Si_2O≡Si dangling bond near the Si(001)/Al2O3 interface, 0.6 Å into the Si from interface 2, the lower (001) face of Si against Al2O3, total charge 0, reaction: Si• + HCl → Si-Cl + H by RPBE (remark: one path at one site in one model; the released atom ends up bonded, not free; an end point may not be fully relaxed; the path dips below its start; the path dips below its end; not checked against measurements) → ΔE = E_final − E_initial -0.90 eV
gaseous GeH(CF3), name: hydrido(trifluoromethyl)germanium by binary-encounter-Bethe (BEB) theory on G0W0 levels//ωB97X-D3(BJ) (remark: not checked against measurements) → total electron-impact ionization cross section Q_ion(12 eV) 0.291 Å², total electron-impact ionization cross section Q_ion(15 eV) 0.939 Å², total electron-impact ionization cross section Q_ion(20 eV) 2.39 Å², total electron-impact ionization cross section Q_ion(30 eV) 5.12 Å², total electron-impact ionization cross section Q_ion(50 eV) 7.68 Å², total electron-impact ionization cross section Q_ion(70 eV) 8.55 Å²
zinc-blende BN, Mn incorporated on the B sublattice (Mn_B), charge -1, spin 5/2, about Td symmetry, nucleus: N with 3 B at 1.50 Å and 1 Mn at 1.86 Å, 1.86 Å from the atom with the most spin, mean of 4 alike by HSE → smallest-magnitude principal value of the ¹⁴N hyperfine tensor 0.87 MHz, ¹⁴N A-tensor eigenvalue of intermediate magnitude -1.38 MHz, ¹⁴N hyperfine A-tensor eigenvalue with the largest absolute value -1.38 MHz, part of the ¹⁴N hyperfine constant a_iso due to core-electron spin polarization -0.63 MHz
IrSi [Pnma, No. 62], Mn incorporated on the Si sublattice (Mn_Si) by r²SCAN (remark: not checked against measurements) → solution energy of Mn relative to bulk Mn and bulk Si 1.81 eV
transition state for phosphorus diffusion into stepped iridium(211), P coverage 1.4 atoms/nm², between the most stable subsurface sites at depths of up to 2.15 Å and 2.15–4.3 Å by rev-vdW-DF2 (remark: the saddle leads to a state with a displaced host atom) → maximum host-atom displacement 0.69 angstrom, deformation energy E_def of the host lattice 3.88 eV
interstitial O near the interface of amorphous HfO2 on amorphous InGaZn4O7, 0.5 Å into the amorphous InGaZn4O7 from interface 1, bonded to 2 O at charge +2, bonded to 2 Hf + 1 Zn at charge -2 by r²SCAN (remark: one site in one model; a metastable level in HSE06; the glass itself may hold the carrier; includes a wider rearrangement of the stack; the defect moves or rebonds away from this site; the same calculation in HSE06 missed its lab check) → Et − Ev (-1/-2), a-InGaZn4O7 0.96 eV
AlN, Ti incorporated on the Al sublattice adjacent to Ge incorporated on the Al sublattice (Ti_Al–Ge_Al), charge -2, atom: N with 3 Al at 1.79 to 1.98 Å and 1 Ti at 1.89 Å, 1.9 Å from the defect by r²SCAN → net Bader charge on N in the ground state -2.16 e, change in N Bader charge relative to the perfect crystal 0.25 e
amorphous InGaZnO_x (In/Ga/Zn molar ratio 3/2/1), In atom (bonded to 6 O; 3.81 Å from the defect) at an O vacancy (charge +2; the missing O was bonded to 4 In; nearest metals In at 2.4 Å, In at 2.4 Å, In at 2.6 Å, In at 2.7 Å and Ga at 3.3 Å) by LAK on r2SCAN geometries (remark: such values missed their lab check, which had only other elements; a learned potential made the glass; includes a lasting rearrangement of the glass) → ¹¹⁵In quadrupolar coupling constant C_Q -336 MHz
an antiparallel bilayer of GaSe-type AlSe midway between AbbA BaaB and AbbA CbbC stacking, sites lettered from the bottom, anions in capitals by LDA (remark: not checked against measurements) → energy referenced to the AbbA BaaB stacking configuration 13.22 meV per unit cell, distance from the top atomic plane of the lower layer to the bottom atomic plane of the upper layer 3.305 angstrom
bare (110)-oriented tungsten surface, Sn atom (bonded to 4 W of the surface) of reacted SnCl4 (split into Sn (on W) and 4 × Cl (on W)), adsorption density 0.88 nm⁻² by r2SCAN+rVV10 (remark: other products may be lower) → min. Sn-W bond length (to surface) 2.73 angstrom, maximum Sn–W bond distance to the substrate 3.14 angstrom, height h above the top non-H atom of the adsorbate-free slab 2.3 angstrom
amorphous InGaZnO_x (In/Ga/Zn molar ratio 2/1/2), O atom (bonded to 1 In, 1 Ga and 2 Zn; 3.38 Å from the defect) at an O vacancy (charge +2; the missing O was bonded to 2 In and 1 Ga; nearest metals Ga at 2.0 Å, In at 2.4 Å, In at 2.4 Å, Zn at 3.1 Å and Ga at 3.3 Å) by r²SCAN (remark: such values missed their lab check; a learned potential made the glass) → ¹⁷O quadrupolar coupling constant C_Q 2.97 MHz, EFG asymmetry parameter η 0.64
a 2-atom Mn cluster on bare Si(100), with buckled dimers (p(2×2)), unreacted with the surface by rev-vdW-DF2 (remark: the same calculation in r2SCAN+rVV10 missed its lab check; may include a change of the surface itself; an atom lies within the surface) → relative energy of the upright or heaped isomer with respect to the flat-lying isomer 0.65 eV
β-Si3N4(0001) bearing 6.0 NH2 groups and 6.0 NH groups per nm², reaction N-H* + V(NMe2)4 → N-V(NMe2)3* + HNMe2 (first ligand exchange), periodic surface cell, 1.50 nm² by rev-vdW-DF2//r2SCAN+rVV10 (remark: r2SCAN+rVV10 missed its lab check on barriers) → activation energy with respect to the adsorbed reactant 1.42 eV, TS energy vs. separated reactants 0.91 eV, backward barrier from the adsorbed products 0.12 eV
Hf-O bond scission in HfF3-OSi(OH)3 (Hf silicate cluster model) by H2O2 in water without O-O bond cleavage, with 3 extra explicit water molecules and 1 M etchant, route where the new group first attaches to the metal by ωB97M-V/SMD//B3LYP-D4 (remark: this method missed its lab check; B3LYP-D4 and ωB97M-V disagree, so the saddle may be misplaced; the metal has fewer neighbors than in many solids, so may react far more easily than its film; the metal may hold too few waters; ωB97M-V's barriers on metals are below measured ones; forms with a further bridge, which can be much lower, were left out) → contribution of the gas-phase electronic energy to Δ‡G at T = 25 °C 0.9 kJ/mol, ΔΔG‡_solv (continuum model, 25 °C) 29.0 kJ/mol, thermal enthalpy part of the Gibbs energy barrier at 25 °C -2.5 kJ/mol, −TΔS contribution to ΔG‡ at 25 °C 6.8 kJ/mol
amorphous InGaZnO_x (In/Ga/Zn molar ratio 5/1/6), In atom (bonded to 6 O; 2.52 Å from the defect) at interstitial H (charge -1; as a hydroxyl; nearest metals Zn at 2.2 Å, Zn at 2.4 Å, In at 2.5 Å, Zn at 2.7 Å and In at 2.7 Å) by r²SCAN (remark: not checked against measurements; a learned potential made the glass; it may ionize in a larger cell; metals trap two of the electrons, and in HSE06 such forms are almost never as stable as charge +1; without the cell's charged background, about 0.2 eV higher per unit of positive charge; with the core hole its sign may differ) → ΔEB(In 1s, initial state) with respect to the pristine-film In average -0.33 eV, ΔEB(In 1s, initial state) with respect to the same site in the defect-free cell 0.25 eV
CdTe [F-43m], in tension along [210], other stresses relaxed by r²SCAN → transverse strain along [001] at 1% tensile strain -0.5 %, transverse strain along [001] at 2.5% tensile strain -1.4 %, transverse strain along [001] at 5% tensile strain -2.9 %, transverse strain along [001] at 7.5% tensile strain -4.4 %, transverse strain along [001] at 10% tensile strain -6.1 %, transverse strain along [001] at 12.5% tensile strain -8.1 %
amorphous InGaZnO_x (In/Ga/Zn molar ratio 1/4/1), metal with a share of the trapped electrons at interstitial H (charge -1; with two electrons trapped on metals) by HSE06 ΔSCF on r2SCAN geometries (remark: not checked against measurements; a learned potential made the glass; without the cell's charged background, about 0.2 eV higher per unit of positive charge; some sites may ionize in a larger cell; some sites include a lasting rearrangement of the glass; most sites are probably less stable than at charge +1) → avg. ΔBE(Zn 2p) (6 Zn sites, vs. mean Zn BE of the defect-free film) -0.33 eV, lower end of the range of Zn 2p binding-energy shifts ΔEb at 6 Zn sites (zero at the Zn mean of the film without defects) -0.57 eV, maximum ΔEB(Zn 2p) over 6 Zn-occupied sites, referenced to the mean for Zn in the defect-free film 0.02 eV
hydroxylated hexagonal La2O3(0001) with a surface OH concentration of 10.0 × 10¹⁴ cm⁻², C atom (in C12H29N3Ta; bonded to 3 H and C; one of 7 alike) of the adsorbed product of the step O-H* + Ta(NtBu)(NEt2)3 → O-Ta(NtBu)(NEt2)2* + HNEt2, adsorption density 0.83 nm⁻² by r2SCAN ΔSCF on r2SCAN+rVV10 geometries (remark: not checked against measurements; one of several forms of this termination; the surface is metastable, as it has a lower form; the product may have lower forms) → initial-state part of the C 1s shift (relative to C bonded to 3 H and C in gaseous Ta(NtBu)(NEt2)3, C-C 1.53 Å) -0.45 eV
amorphous Ga-Zn oxide (Ga:Zn = 2:1), Ga atom (neighbours O at 1.89, 1.95, 1.95 and 2.03 Å; H at 1.62 Å; nearest metal Ga at 2.76 Å; 1.62 Å from the defect) at an O vacancy holding two H (charge 0; as two H on metals; the missing O was bonded to 2 Ga and 2 Zn; nearest metals Ga at 2.2 Å, Ga at 2.4 Å, Zn at 2.5 Å, Zn at 2.6 Å and Ga at 3.6 Å) by LAK ΔSCF on r2SCAN geometries (remark: not checked against measurements; a learned potential made the glass) → core-electron binding energy shift ΔCEBE of Ga 2p from the Ga mean in the defect-free film -0.65 eV
vacant Ga site near the interface of pseudomorphic In0.5Ga0.5As on InP(001), In0.5Ga0.5As side of interface 1, depth 8.1 Å, 4 As first neighbours by TASK (remark: one site in one model; a metastable level in HSE06; a broken-symmetry spin state; the same calculation in HSE06 missed its lab check) → -1/-2 CTL relative to the In0.5Ga0.5As VBM 0.15 eV
elementary step CH3NC(CH3)NCH2* → CH3NC(CH3)NCH* + H* at the Co/Si-terminated (110) surface of CoSi2 by harmonic transition-state theory on optB88-vdW//rev-vdW-DF2 (remark: the same calculation in rev-vdW-DF2 missed its lab check on barriers) → log10(kf/s⁻¹) at 200 °C 4.2, log10(kf/s⁻¹) at 300 °C 5.7, log10(kf/s⁻¹) at 400 °C 6.9, log10 of the reverse reaction rate per site in s⁻¹ at unit coverages and 300 °C 9.6, log10 of the reactive sticking coefficient at 300 °C 0.0
amorphous In-Ga-Zn oxide (In:Ga:Zn = 1:3:6), O atom (bonded to 4 Zn; 2.77 Å from the defect) at an O vacancy with one H 2.9 Å away (charge -1; as H on metal; the missing O was bonded to 1 Ga and 3 Zn; the metals nearest to the vacant site are Zn at 1.7 Å, Ga at 1.7 Å, Zn at 1.7 Å, Zn at 2.6 Å and Zn at 2.9 Å) by HSE06 on r2SCAN geometries (remark: such values missed their lab check; a learned potential made the glass; metals trap two of the electrons, and in HSE06 such forms are almost never as stable as charge +1) → ¹⁷O quadrupolar coupling constant C_Q -2.68 MHz
protonolysis reaction MoI4 + (CH3)2NNH2 → Mo(CH3N(CH3)NH)I3 + HI in the gas phase by PBE0-D3(BJ)//ωB97X-D3(BJ) (remark: the same calculation in ωB97M-V missed its lab check on transition metals' reaction enthalpies) → heat of reaction ΔH at 298 K -5.4 kJ/mol
C [Fd-3m, No. 227], substitutional Rh impurity (Rh_C), charge +1, atom: C with 3 C at 1.50 to 1.51 Å and 1 Rh at 1.82 Å, 1.8 Å from the defect by PBEsol ΔSCF on r2SCAN geometries (remark: such values missed their lab check; one k-point can split like atoms by about 0.3 eV) → C 1s core-level binding energy shift from the defect-free crystal 0.33 eV